Simulation summary

At the r2SCAN level, Al2BeS4 (space group I-42m) shows a mean phonon frequency (Be) of 481 cm-1, a mean phonon frequency (Al) of 333 cm-1 and a mean phonon frequency (S) of 271 cm-1.
At the r2SCAN level, ZnSr2N2 (space group I4/mmm) shows a rms displacement along one axis at 298 K (Sr) of 0.086 Å, a rms displacement along one axis at 298 K (Zn) of 0.089 Å and a rms displacement along one axis at 298 K (N) of 0.097 Å.
At the r2SCAN level, NbBa2N3 (space group C2/c) (T = 600 K) shows a lattice thermal conductivity of 1.2 W/(m K), an isotopically pure lattice thermal conductivity of 1.2 W/(m K), a lattice thermal conductivity in 100 nm grains of 1.0 W/(m K), a lattice thermal diffusivity of 0.60 mm²/s, an isochoric heat capacity of 1.94 MJ/(m³ K) and a heat capacity weighted anharmonic linewidth percent of frequency of 6.2.
According to r2SCAN+rVV10, bismuthyl nitrate (space group Pcca) has a vibrational free energy (50 K) of 86 meV/atom, a vibrational free energy (100 K) of 83 meV/atom, a vibrational free energy (200 K) of 70 meV/atom, a vibrational free energy (298 K) of 50 meV/atom, a vibrational free energy (600 K) of -44 meV/atom and a vibrational free energy (1000 K) of -220 meV/atom.
According to r2SCAN+U, rutile FeF2 (space group P42/mnm) (at 300 K) has a cubic forces at classical thermal displacements percent of harmonic of 23, a four phonon percent of heat carrying phonons scattering of 15 and a tunnelling percent of conductivity of 3.
At the r2SCAN level, Sc2MnMg2S6 (space group C2/m) shows a mean on site force constant (Mg) of 71 N/m, a mean on site force constant (Mn) of 66 N/m, a mean on site force constant (Sc) of 133 N/m and a mean on site force constant (S) of 113 N/m.
According to r2SCAN, bismuth orthoborate (space group P2_1/c) (T = 600 K) has a cubic forces at classical thermal displacements percent of harmonic of 20, a four phonon percent of heat carrying phonons scattering of 25 and a tunnelling percent of conductivity of 42.
At the r2SCAN+rVV10 and r2SCAN level, AgTbTe2 (space group P-42_1m) shows a largest longitudinal e of 0.33 C/m², a largest longitudinal d of 4.6 pC/N, a largest shear d of 16.1 pC/N, a size of hydrostatic d of 0.0 pC/N, a largest longitudinal g of 28.7 mV m/N and a largest thickness coupling k2 of 0.8 %.
At the r2SCAN+rVV10 level, Ba2P7I (space group P2_1/m) shows a volume of 26.5 Å³ per atom.
According to r2SCAN, calcium gallium sulfide (space group Cccm) (T = 300 K) has a lattice thermal conductivity of 3.1 W/(m K), an isotopically pure lattice thermal conductivity of 3.1 W/(m K), a lattice thermal conductivity in 100 nm grains of 2.3 W/(m K), a lattice thermal diffusivity of 1.8 mm²/s, an isochoric heat capacity of 1.68 MJ/(m³ K) and a heat capacity weighted anharmonic linewidth percent of frequency of 2.3.
According to r2SCAN, SrRu2P2 (space group I4/mmm) has a plasma energy of 3.8 eV, a root mean square Fermi speed of 0.57 ×10⁶ m/s, a states of both spins at Fermi level of 0.31 per eV per atom, an electron phonon coupling lambda of 0.29, a transport electron phonon coupling of 0.32 and a phonon energy below which half of the transport coupling lies of 14 meV.
According to r2SCAN, Ga3Ru (space group P4_2/mnm) (T = 600 K) has a lattice thermal conductivity of 2.9 W/(m K), an isotopically pure lattice thermal conductivity of 2.9 W/(m K), a lattice thermal conductivity in 100 nm grains of 2.2 W/(m K), a lattice thermal diffusivity of 1.2 mm²/s, an isochoric heat capacity of 2.32 MJ/(m³ K) and a heat capacity weighted anharmonic linewidth percent of frequency of 2.6.